ThTc₂H₆ (thorium technetium hydride) (space group Pnma, #62) by DFT-HSE06 -> computed minimum direct band gap 0.44 eV, theoretical density 9.41 g/cm³
Mg₃In₂GaAs₃Se₃ (space group Pmm2, #25) by DFT-HSE06 -> computed minimum direct band gap 1.30 eV, theoretical density 4.34 g/cm³